First-principles data

* alpha-quartz SiO2 (space group P3221), C on Si's site next to a vacancy of Si, charge -3, spin 1/2, about C1 symmetry: HSE06 (remark: HSE06, which gave the structure, may spread the hole too far) sum of C atomic spin populations 0.00 electrons, sum of O atomic spin populations 0.98 electrons, sum of Si atomic spin populations 0.02 electrons
* bare monoclinic HfO2(-111), Cl atom (bonded to B) of intact adsorbed BCl3, coverage 0.76 per nm²: HSE06 ΔSCF on r²SCAN+rVV10 geometries (remark: not checked against measurements) Cl 2p3/2 core-electron binding energy shift (ΔCEBE) relative to Cl bound to B in an isolated BCl3 molecule -2.59 eV